* KNaMg$_{2}$As$_{2}$ (Pmm2), Si replacing As (site 2 of 2), doped at 1 in 8, biaxially strained by -1.5% in the (100) plane: MACE-MPA-0 (machine-learned potential) substitution energy 1.94 eV
* Be (beryllium) (P6$_{3}$/mmc): r²SCAN electronic DOS in a window of about ±0.4 eV centered on the Fermi energy 0.062 states/eV per atom